Simulation summary

Na4CdO3 (Cc) was studied in HSE06, with r2SCAN's spin-orbit correction, where its calculated photodiode band gap equals 2.36 eV.
Within r2SCAN meta-GGA, the (114) surface of Pd3Cu13 (P4/mmm) is found to have a workfunction of 4.83 eV.
Within r2SCAN meta-GGA, a (010) slab of LiCo3Ga4 (#47) is found to have an E_surf of 1.13 J m-2.
Within a learned potential, harmonic, on a structure that the potential relaxed and DFT didn't, Sc4TiN5 (#139) is found to have a frequency of the softest zone-centre optic mode with a machine-learning interatomic potential (negative when imaginary) of 171 cm^-1, a highest zone-centre mode wavenumber from an ML force field neglecting LO/TO splitting of 646 cm^-1, a minimum phonon frequency over cell-doubling q-points with a machine-learned interatomic potential (negative values denote imaginary frequencies) of 93 cm^-1, a MLIP minimum phonon frequency ω_min (negative if imaginary, otherwise 0) of 0 cm^-1, a phonon ω_max (MLIP) of 679 cm^-1 and an average phonon frequency from a machine-learning interatomic potential of 399 cm^-1.
Within Boltzmann equation in r2SCAN+rVV10, with Cd's mass set to 24.3, Cd2ZnTe3 (Cc) (temperature: 300, mass of: Cd, mass: 24.3) is found to have a κ_l,avg (300 K, BTE, r2SCAN, mass of one element modified) of 7.20 W m⁻¹ K⁻¹, a largest eigenvalue of κ_lat (r2SCAN, phonon BTE, T = 300 K, one element's mass altered) of 7.46 W m⁻¹ K⁻¹, a smallest principal component of the lattice thermal conductivity tensor at 300 K from the Boltzmann transport equation with r²SCAN and a modified mass for one element of 7.06 W m⁻¹ K⁻¹, a lattice thermal conductivity anisotropy κ_max/κ_min at 300 K with one element's mass changed (BTE, r2SCAN) of 1.06, an orientationally averaged lattice thermal conductivity κ_l at 300 K with monoisotopic elements and mass substitution on one species (Peierls–Boltzmann equation, r2SCAN) of 7.33 W m⁻¹ K⁻¹ and an average phonon linewidth-to-frequency ratio at 300 K from the r2SCAN Boltzmann transport equation with the mass of one element modified of 1.40 %.
Within r2SCAN+rVV10, Nd2GeBr2 (#164) is found to have a ρ_calc of 5.52 g cm⁻³ and a decomposition energy ΔE_d (compound minus competing phases) of -11 meV per atom.
Sr3VO6 (#36) was studied in r2SCAN, with HSE06's ε∞, where its max. k_t² equals 1.1 %, its maximum piezoelectric voltage constant g_33 equals 35.2 mV m/N, its largest ratio of the squared effective piezoelectric coefficient e31,f to the absolute permittivity equals 0.4 GPa and its max. thickness-shear k² equals 1.0 %.
Within full matrix elements in PBEsol, on HSE06's bands, bromellite (beryllium oxide) is found to have a μ_n computed using full matrix elements of 460 cm²/Vs.
ordered Zr0.2Ti0.8C (#12) was studied in r2SCAN meta-GGA, where its magnetic moment per atom equals 0.00 Bohr magnetons per atom.
Within HSE06 hybrid DFT, V8O (#136) is found to have a calculated bandgap energy of 0.00 eV.
A (10-10) slab of InHf3N2 (#194) was studied in r2SCAN meta-GGA, where its workfunction equals 3.42 eV.
Tb2SnS5 (#55) was studied in Boltzmann equation in r2SCAN, where its relative coherence contribution to the lattice thermal conductivity at 300 K (BTE, r2SCAN) equals 5.90 %, its max-to-min anisotropy ratio of the phonon thermal conductivity at 300 K from r²SCAN BTE calculations equals 1.82, its worst-direction phonon thermal conductivity k_ph at 300 K (Boltzmann transport, r2SCAN) equals 2.61 W m⁻¹ K⁻¹, its mean phonon Γ/ω at 300 K (r2SCAN BTE) equals 1.85 %, its mean κ_lat at T = 300 K obtained by solving the phonon Boltzmann equation with r2SCAN force constants equals 3.65 W m⁻¹ K⁻¹ and its r²SCAN κ_l,avg at T = 300 K and grain size d = 20 nm equals 1.7 W m⁻¹ K⁻¹.